We ran DFT (LDA) on arsenic on the selenium site (As_Se) (site 2 of 3) in Mo1 S1 Se3 W1 in P3m1 (1/12 substitution) and found that its calculated maximum gap around the Fermi energy is 0.525 eV and its calculated occupied-unoccupied gap is 0.000 eV.
When the (010) surface plane of Hf1 N2 Ti1 in C2/m (4.6 Å slab) is calculated with DFT-r2SCAN, the D(E) averaged from about 0.2 eV below to about 0.2 eV above EF is 0.614 states/eV per atom.